Calculated properties

GeO$_{8}$Sn$_{3}$ (space group Cmmm), -3% strain applied along the [001] axis by revPBE -> electron effective mass m* 0.19 mₑ
Sc3GaAlN5 (space group I4mm) by DFT (r2SCAN) -> electron effective mass m* 0.28 mₑ